Calculated properties

heavily Te-doped diamond (Fd-3m, doping concentration 5.5 × 10²¹ cm⁻³, 3.12% of C lattice sites) (non-SOC calculation, ordered array of charge-neutral dopants, undoped r2SCAN cell parameters, dopant point group 3m) was studied in HSE06 on r²SCAN geometries (remark: not checked against measurements; another form is close in energy, and other methods may prefer it), where its computed E$_{LUMO}$ − E$_{HOMO}$ of the doped cell over the sampled k-points equals 0.318 eV.